DFT results

PBEsol predicts that Ga1 N2 Sc1 (10-10) [R-3m, rhombohedral] (4.5 Å slab) (remark: doubtful: so small a gap may close between the k-points) has a calculated band gap E_g of 0.0 eV.
PBE gives the (110) surface of MgV2O6 [C2/m] (6.5 Å film) (remark: doubtful: it includes the strain energy of another functional's geometry) a γ_surf of 0.4 J m-2.
MACE-MPA-0 (machine-learned potential) gives the (11-20) surface of AuCuSn2 [P-3m1] (8.6 Å film) a γ_surf of 0.6 J m-2.
r2SCAN gives a neutral Ar interstitial in S1 Se2 Te1 Zn4 [I-42m, tetragonal] (supercell of 32 atoms) a largest displacement magnitude among host-lattice atoms of 1.235 angstrom.
PBE+D3(BJ) predicts that a neutral Cu interstitial in Al1 In1 Se4 Zn1 [I-4, tetragonal] (35-site supercell, all Δμ = 0 relative to the elemental phases) (remark: doubtful: it includes the strain energy of another functional's geometry) has an energy of formation of 1.0 eV.
HSE06@PBE gives Cd1 Mg6 O8 Zn1 [P4/mmm, tetragonal] a calculated widest DOS gap near the Fermi level E_F of 2.734 eV and a calculated HOMO-LUMO gap of 2.734 eV.
HSE03 gives Bi1 Sb1 Sn1 Te4 [R3m, rhombohedral] a calculated smallest direct gap of 0.406 eV.
PBEsol predicts that P incorporated on the C sublattice (site 6 of 6) in C2 Mo1 Si1 [P3m1, trigonal] (doped with 4.17% phosphorus) has a DOS near E_F (about ±0.4 eV) of 0.478 states/eV per atom.
PBE predicts that Ge4 Mo2 Si2 W1 [C2/m, monoclinic] (remark: doubtful: it includes the strain energy of another functional's geometry) has an E_form of -0.2 eV/atom.
PBEsol gives Au1 Fe1 Te2 (10-10) [P-3m1, trigonal] (3.6 Å slab) (remark: doubtful) an electron work function of 4.6 eV.
r2SCAN gives theta-aluminum oxide (100) (11.6 Å slab) a calculated band gap E_g of 5.3 eV. Experiment gives bulk Al2O3 (θ, C2/m) a band gap of 7.4 eV.
PBE predicts that the (100) surface of W2MoSi6 [C2/m] (11.8 Å film) has a ⟨d_NN⟩ of 2.512 angstrom, a vertical distance between the film's topmost and bottommost nuclei of 11.39 angstrom and a separation of the closest pair of atoms of 2.359 angstrom.
AM05 gives a neutral vacant Ti site (site 2 of 2) in O8 Ti3 Zr1 [C222, orthorhombic] (36-site supercell, all Δμ = 0 relative to the elemental phases) (remark: doubtful: it includes the strain energy of another functional's geometry) an energy of formation of 15.1 eV.
revTPSS gives thortveitite-type magnesium pyroarsenate (110) (15.3 Å slab) (remark: doubtful: the cells may differ in a second way, such as a distortion that only some of them made, so their differences needn't come from the stated change) a calculated smallest direct gap of 3.761 eV.
r2SCAN predicts that a (100) film of MnAlGe (about 10 Å thick, with Na for the outermost Mn) has a net magnetic moment μ of 0.6 μB/atom.
PBEsol gives Cd2 S2 Se1 Zn1 (010) [Imm2, orthorhombic] (12.2 Å slab) a γ_surf of 0.4 J m-2.
MACE-MPA-0+D3(BJ) (machine-learned potential) gives W2MoS3Se3 [Cm] a lowest optical phonon frequency at Γ (imaginary shown as negative) of 70.89 cm⁻¹.
r2SCAN gives O5 Ta1 V1 (010) [P2_1/m, monoclinic] (9.3 Å slab) a ⟨d_NN⟩ of 1.787 angstrom, a vertical distance between the film's topmost and bottommost nuclei of 8.533 angstrom and a separation of the closest pair of atoms of 1.597 angstrom.
r2SCAN+rVV10 gives Al1 C3 Ti2 W2 [P3m1, trigonal] a DOS near E_F (about ±0.4 eV) of 0.279 states/eV per atom.
PET-OMat-S (machine-learned potential) gives SrPdCdGa2 [P4/nmm] an arithmetic mean of the Voigt and Reuss shear moduli of 17.94 GPa, a VRH Young's modulus of 48.66 GPa, a C11 of 85.48 GPa, a C12 of 28.25 GPa, a C13 of 51.36 GPa and a C33 of 79.60 GPa.
rVV10 gives P substituting for C (site 4 of 6) in SnSi5C6 [Cm] (1 in 12) (remark: doubtful: it includes the strain energy of another functional's geometry) a substitutional energy of 2.8 eV.
HSE06 predicts that the (10-10) surface of SrMg2FeH8 [P-3m1] (7.8 Å film) (remark: doubtful) has an electron affinity χ of 1.5 eV.
LDA predicts that Nb1 O4 Ti1 (100) [P-42_1m, tetragonal] (7.0 Å slab) has an electron work function of 4.7 eV.
SCAN predicts that a neutral Pt self-interstitial in Pt1 Se1 Te1 [P3m1, trigonal] (27-site supercell, all Δμ = 0 relative to the elemental phases) (remark: doubtful: it includes the strain energy of another functional's geometry) has an energy of formation of 2.0 eV.
MS2 predicts that Ge1 Sn1 (100) [Fmmm, orthorhombic] (11.0 Å slab) (remark: doubtful: it includes the strain energy of another functional's geometry) has a γ_surf of 0.6 J m-2.
HSE06@PBE predicts that Al2 Li1 Na1 O4 (010) [C2/m, monoclinic] (4.3 Å slab) has an electron affinity χ of 2.2 eV.
PW91 gives the (001) surface of CuAl5 [P2/m] (20.0 Å film) a DOS near E_F (about ±0.2 eV) of 0.371 states/eV per atom.
PBEsol gives Ti3Al2N5 [C2/m] an E_form of -1.6 eV/atom.
PET-OMAD-S (machine-learned potential) gives C1 Si3 [P2/m, monoclinic] a mean atomic volume of 15 A^3/atom.
PET-OMAD-S (machine-learned potential) predicts that Hg3 In1 [Pmmn, orthorhombic] has a lowest optical phonon frequency at Γ (imaginary shown as negative) of 13.89 cm⁻¹.
r2SCAN+rVV10 predicts that cesium hexafluorobismuthate (11-20) [R-3, rhombohedral] (8.2 Å slab) has an ionization potential (IP) of 10.1 eV.
LDA predicts that a sheet of Ge1 S9 Si2 Zn3 has an E_form of -0.6 eV/atom.